{"formula": "SrLaAgSeTe2", "sg": "Cmcm, #63", "xc": "GGA-PBEsol", "min. optical phonon freq. at Γ (imag. as negative) [cm^-1]": 40.37}
{"formula": "AlB2N3", "sg": "Imm2, #44", "case": "20 GPa", "xc": "WC", "calculated electronic band gap [eV]": 3.0}